{"formula": "a regular Si-Si bond with added F near the interface of SiO2 on relaxed Si0.5Ge0.5(001)", "case": "0.7 Å into the Si0.5Ge0.5 from interface 2", "xc": "HSE06 hybrid DFT", "remark": "one site in one model; shallow levels aren't counted; the passivant doesn't stay bonded at the defect", "stable charge state at the VBM of Si₀.₅Ge₀.₅ [e]": 1, "charge state with the lowest formation energy for EF at the CBM of Si₀.₅Ge₀.₅ [e]": -1}
{"formula": "vacancy on the Ge site near the interface of HfO₂/SiO₂ on Si₀.₅Ge₀.₅(001) pseudomorphic to Si", "case": "1.7 Å from interface 1 toward the Si₀.₅Ge₀.₅ bulk, top (001) Si₀.₅Ge₀.₅/SiO₂ boundary, bonds to 4 Si", "xc": "r2SCAN meta-GGA", "remark": "one site in one model; shallow levels aren't counted; includes a wider rearrangement of the stack", "stable charge state at the VBM of Si₀.₅Ge₀.₅ [e]": 0.00, "charge state with the lowest formation energy for EF at the CBM of Si₀.₅Ge₀.₅ [e]": -1}